Calculated properties

| crystal | space group | system | lab value | functional | remark | result |
|---|---|---|---|---|---|---|
| β-Sn3N4 | P63/m | - | Sn3N4 (γ, spinel, Fd-3m): band gap = 1.55 eV | DFT (PBE) | - | theoretical smallest direct gap 0.170 eV |
| BiSbSe₃ | - | freestanding sheet | - | WC | - | electron affinity 5.15 eV |
| WMo2Se6 | P3m1 | - | - | PBE0@PBE | - | theoretical band gap 2.03 eV |
| copper | Fm3̄m | - | longitudinal speed of sound = 4600 m/s, or 4.6 km/s (293 K), transverse speed of sound = 2270 m/s (298 K, rolled), Debye temperature = 320 K (calorimetric) | WC | doubtful | longitudinal speed of sound in a polycrystal 5.265 km/s; transverse speed of sound in a polycrystal 2.513 km/s; elastic Debye temperature 374.2 K |
| Nb₂V₂CN₃ | Imm2 | +1.5% uniaxial strain along [001] | - | DFT (r2SCAN) | - | density of states within about 0.2 eV of the Fermi level 0.499 states/eV per atom; energy relative to the unstrained cell 3.099 meV/atom; uniaxial stress, positive in tension 6.808 GPa |
| NiAg₂Cu₄ | I4mm | - | - | EAM (force field) | doubtful: it relaxed to a cell whose proportions differ from the given one's by over 8%; without LO-TO splitting | top optical phonon 248 cm-1 |
| BaPd₂CSe | P4mm | +1% biaxial strain in the (100) plane | - | DFT (PBEsol) | - | volume 19.0 Å³/atom |
| SnSi₃ | P4̄m2 | on the lattice of GeSi3 | - | SevenNet-l3i5 (machine-learned potential) | - | lowest optical phonon at the zone centre (negative if imaginary) 83.68 cm⁻¹ |
| HfNbW₂Mo₂ | Imm2 | - | - | PET-MAD-S 1.6 (machine-learned potential) | - | bulk modulus 193 GPa |
| lithium bismuthate | R3̄c | - | - | SevenNet-0+D3(BJ) (machine-learned potential) | - | bulk modulus 102 GPa |
| CdZnTe₂ | P3m1 | +1% biaxial strain in the (0001) plane | - | DFT (PBE) | - | strain normal to the (0001) plane -0.593 % |
| TiTaSi₂ | Pmm2 | on the lattice of TiMoSi2 | - | DFT (r2SCAN) | - | density of states within about 0.2 eV of the Fermi level 0.470 states/eV per atom; mean Fermi velocity 5.405 10⁵ m/s |
| W₃Cr₃Ga₂ | Pmm2 | - | - | PET-OMat-S (machine-learned potential) | - | volume 14.1 Å³/atom |
| 2H-tungsten diselenide | - | -3% uniaxial strain along [0001] | - | PBE+D3(BJ) | - | energy relative to the unstrained cell 4.616 meV/atom; uniaxial stress, positive in tension -2.602 GPa |
| AgNi₂Al | F4̄3m | at 3 GPa | - | LAK | - | density of states within about 0.2 eV of the Fermi level 0.585 states/eV per atom; mean Fermi velocity 5.649 10⁵ m/s |
| Mn2Ir4HgGe | R-3m | +1.5% biaxial strain in the (0001) plane | - | DFT (LDA) | - | net moment 1.01 μB/atom |
| VFeP₂S₆ | C2 | - | - | DFT (PBEsol) | - | largest spin moment on one atom 2.957 μB |
| Sn₄ZnS₅ | I4/mmm | - | - | PET-OMAD-S (machine-learned potential) | without LO-TO splitting | top optical phonon 309 cm-1 |
| PdNiGe | P4/nmm | +3% biaxial strain in the (001) plane, other dimensions held | - | PW91 | - | density of states within about 0.2 eV of the Fermi level 0.191 states/eV per atom |
| YAlN2 | P4/mmm | - | - | MACE-MPA-0 (machine-learned potential) | - | volume 12.3 Å³/atom |
| Cd2SSe | - | sheet | - | DFT (PBEsol) | doubtful | electron affinity 4.59 eV |
| Sc2YAlO6 | P-6m2 | - | - | MACE-MPA-0+D3(BJ) (machine-learned potential) | - | volume 12.4 Å³/atom |
| PbGeO₂ | P4/nmm | - | - | DFT (LDA) | - | volume 16.1 Å³/atom |
| FeCo₃ | Cmmm | - | - | DFT (PBEsol) | - | energy of formation 0.03 eV/atom |